WTaS2Se2 (space group Pm) by optB88-vdW → electronic DOS in a window of about ±0.4 eV centered on the Fermi energy 0.408 states/eV per atom